DFT results

Calculations on an O atom (neighbours Ga at 1.86 Å (which has 4 O), Ga at 1.98 Å (6 O), In at 2.19 Å (6 O); 2.5 Å from the defect) at interstitial H (charge -1; as H on metal; nearest metals In at 1.8 Å, Zn at 2.5 Å, Ga at 2.9 Å, In at 3.1 Å and Ga at 3.1 Å) in a-InGaZnO4 cooled at a rate of 3 × 10¹² K/s with r²SCAN (remark: such values missed their lab check; a learned potential made the glass; usually not the lowest form at this charge; includes a lasting rearrangement of the glass) yield a ¹⁷O quadrupole coupling constant (C_Q) of 5.33 MHz and an electric field gradient asymmetry parameter of 0.40.
With HSE06 on r2SCAN geometries, we obtain for an O atom (bonded to 1 In and 2 Ga; 2.35 Å from the defect) at an O vacancy holding two H (charge +2; as one H on metal and a hydroxyl; the missing O was bonded to 2 In and 2 Ga; nearest metals Ga at 1.8 Å, In at 2.4 Å, Ga at 2.4 Å, In at 2.4 Å and Ga at 3.4 Å) in a-In-Ga-O (cation ratio In:Ga = 3:1) (remark: such values missed their lab check; a learned potential made the glass; the sign means little, as η is near 1) a ¹⁷O quadrupole coupling constant (C_Q) of -6.05 MHz.
Calculations on an O atom (neighbours Zn at 1.94 Å (which has 4 O), Zn at 1.95 Å (3 O), Zn at 2.02 Å (4 O), Zn at 2.11 Å (4 O); 3.54 Å from the defect) at an O vacancy holding one H (charge -1; as H on metal; the missing O was bonded to 1 In and 3 Zn; nearest metals Zn at 1.9 Å, Zn at 2.0 Å, Zn at 2.1 Å, In at 2.6 Å and Zn at 3.1 Å) in a-In-Zn-O (cation ratio In:Zn = 1:5) with LAK on r2SCAN geometries (remark: such values missed their lab check; a learned potential made the glass; metals trap two of the electrons, and in HSE06 such forms are almost never as stable as charge +1) yield a ¹⁷O quadrupole coupling constant (C_Q) of -1.98 MHz and an electric field gradient asymmetry parameter of 0.81.
With LAK on r2SCAN geometries, we obtain for an O atom (bonded to 3 In and 1 Zn; 2.67 Å from the defect) at interstitial H (charge -1; as H on metal; nearest metals In at 1.8 Å, Zn at 2.2 Å, Zn at 2.5 Å, In at 2.7 Å and In at 3.0 Å) in a-In-Zn-O (cation ratio In:Zn = 2:1) (remark: such values missed their lab check; a learned potential made the glass; usually not the lowest form at this charge; includes a lasting rearrangement of the glass) a ¹⁷O quadrupole coupling constant (C_Q) of 2.50 MHz.